Calculated properties

With GGA-PBEsol, we obtain for a neutral Zr vacancy in beta-ZrSi in Cmcm (24-atom cell) a near-Fermi-level density of states (DOS, window half-width ≈ 0.4 eV) of 0.382 states/eV per atom.
Calculations on a neutral silver vacancy in 3R-AgNiO2 (periodic cell with 28 atoms) with GGA-PBE yield a near-Fermi-level density of states (DOS, window half-width ≈ 0.4 eV) of 0.466 states/eV per atom, a spin polarisation in the vicinity of the Fermi level of 64.91 %, a net spin magnetic moment per cell of 5.556 Bohr magnetons and a maximum spin magnetic moment on a single atom of 1.066 Bohr magnetons.
Calculations on ordered W0.25Mo0.75N in #164 with RPBE yield a near-Fermi-level density of states (DOS, window half-width ≈ 0.4 eV) of 0.394 states/eV per atom.
Calculations on ordered InP0.5Sb0.5 in #160 with r2SCAN+SOC yield a near-Fermi-level density of states (DOS, window half-width ≈ 0.4 eV) of 0.041 states/eV per atom.
Calculations on Ni4Mn3Al in Im-3m with r²SCAN yield a near-Fermi-level density of states (DOS, window half-width ≈ 0.4 eV) of 0.502 states/eV per atom, a spin polarisation in the vicinity of the Fermi level of -34.92 % and a maximum spin magnetic moment on a single atom of 3.684 Bohr magnetons.
Calculations on WAu in #221 with TPSS yield a near-Fermi-level density of states (DOS, window half-width ≈ 0.4 eV) of 1.147 states/eV per atom and a ΔH_mix from the Im-3m end members W and Au of 788.1 meV per atom.
Calculations on a neutral B interstitial in WB in C2/c (32-atom cell) with r²SCAN yield a near-Fermi-level density of states (DOS, window half-width ≈ 0.4 eV) of 0.286 states/eV per atom.
Calculations on oxygen at the nitrogen position in Zr4C3N in #166 (1/4 substitution) with GGA-PBE yield a near-Fermi-level density of states (DOS, window half-width ≈ 0.4 eV) of 0.196 states/eV per atom.
Calculations on tellurium at the selenium position in cubic PdSe2 (1/16 substitution) with r²SCAN yield a near-Fermi-level density of states (DOS, window half-width ≈ 0.4 eV) of 0.549 states/eV per atom.
Calculations on chlorine at the selenium position (next to 3 Ta) in TaMoSe4 in #187 (1/16 substitution) with PBE+D3(BJ) yield a near-Fermi-level density of states (DOS, window half-width ≈ 0.4 eV) of 0.267 states/eV per atom.
With GGA-PBE, we obtain for Si substituting for Ga in AuGa in Pnma (6.25% Si) (remark: doubtful: the k-mesh, or the interpolation on it, may be too coarse) a near-Fermi-level density of states (DOS, window half-width ≈ 0.4 eV) of 0.299 states/eV per atom.
With r2SCAN+rVV10, we obtain for Mo2V2SeTe7 in P3m1 a near-Fermi-level density of states (DOS, window half-width ≈ 0.4 eV) of 0.267 states/eV per atom, a spin polarisation in the vicinity of the Fermi level of 23.41 % and a maximum spin magnetic moment on a single atom of 1.171 Bohr magnetons.
With r2SCAN+rVV10, we obtain for TaWSe4 in #187 a near-Fermi-level density of states (DOS, window half-width ≈ 0.4 eV) of 0.344 states/eV per atom.
With AM05, we obtain for CuZnO2 in #156 a near-Fermi-level density of states (DOS, window half-width ≈ 0.4 eV) of 0.760 states/eV per atom.
Calculations on Ni6AsP2 in #174 with PW91 yield a near-Fermi-level density of states (DOS, window half-width ≈ 0.4 eV) of 0.582 states/eV per atom and an energy relative to the composition-weighted average of Ni2P and Ni2As in their P-62m forms of -15.86 meV per atom.
Calculations on EuF2 in Fm-3m with LAK yield a near-Fermi-level density of states (DOS, window half-width ≈ 0.4 eV) of 0.167 states/eV per atom, a spin polarisation in the vicinity of the Fermi level of 90.26 % and a maximum spin magnetic moment on a single atom of 6.497 Bohr magnetons.
Calculations on V4Zn5 in I4/mmm with WC (remark: doubtful: the average over energy may be far from the value at the Fermi level itself, and can even change the other way) yield a near-Fermi-level density of states (DOS, window half-width ≈ 0.4 eV) of 0.630 states/eV per atom.
Calculations on a neutral palladium vacancy in PdTeSe in #156 (periodic cell with 27 atoms) with GGA-PBEsol yield a near-Fermi-level density of states (DOS, window half-width ≈ 0.4 eV) of 0.440 states/eV per atom.
With PBE+D3, we obtain for substitutional selenium (site 1 of 2) in Te in #123 (x_Se = 12.5%) a near-Fermi-level density of states (DOS, window half-width ≈ 0.4 eV) of 0.562 states/eV per atom.
Calculations on tantalum at the titanium position in C49 TiSi2 (1/10 substitution) with LDA yield a near-Fermi-level density of states (DOS, window half-width ≈ 0.4 eV) of 0.294 states/eV per atom.
With revPBE, we obtain for MgLaAuAl in #216 a near-Fermi-level density of states (DOS, window half-width ≈ 0.4 eV) of 0.425 states/eV per atom.
With GFN1-xTB (tight binding), we obtain for aluminum at the silicon position (next to 2 C) in CSi3 in #115 (1/24 substitution) a near-Fermi-level density of states (DOS, window half-width ≈ 0.4 eV) of 0.189 states/eV per atom.
Calculations on phosphorus at the tin position (next to 1 Ge and 3 Sn) in ordered Sn0.25Ge0.75 in #156 (x_P = 11.1%) with r²SCAN yield a near-Fermi-level density of states (DOS, window half-width ≈ 0.4 eV) of 0.149 states/eV per atom.
Calculations on a neutral lithium vacancy in LiC6 in #191 (biaxially strained by -3% in the (0001) plane, cell of 42 atoms) with GGA-PBEsol yield a near-Fermi-level density of states (DOS, window half-width ≈ 0.4 eV) of 0.160 states/eV per atom.